Simulation summary

MoOsTa₂ in #216 by r2SCAN meta-GGA -> K0 273 GPa
Cl₈InNa₅ in #65 by r2SCAN meta-GGA -> K0 18 GPa